DFT results

SrAg6Zn6 (space group Immm) was studied in r2SCAN meta-GGA, where its avg. Bader vol. (Sr) equals 17.8 Å3, its avg. Bader vol. (Ag) equals 19.4 Å3 and its avg. Bader vol. (Zn) equals 14.9 Å3.

tetragonal intermetallic CaSc2Pd9 (space group No. 123) was studied in r2SCAN meta-GGA, where its avg. Bader vol. (Ca) equals 11.3 Å3, its avg. Bader vol. (Sc) equals 9.9 Å3 and its avg. Bader vol. (Pd) equals 18.1 Å3.

monoclinic potassium scandium neptunium sulfide K2Sc2NpS6 (space group No. 12) was studied in r2SCAN+rVV10, where its avg. Bader vol. (K) equals 21.5 Å3, its avg. Bader vol. (Sc) equals 10.2 Å3, its avg. Bader vol. (Np) equals 18.8 Å3 and its avg. Bader vol. (S) equals 32.1 Å3.

Within r2SCAN meta-GGA, tetragonal intermetallic Au6GaBi (space group No. 123) is found to have an avg. Bader vol. (Au) of 20.9 Å3, an avg. Bader vol. (Ga) of 12.2 Å3 and an avg. Bader vol. (Bi) of 24.5 Å3.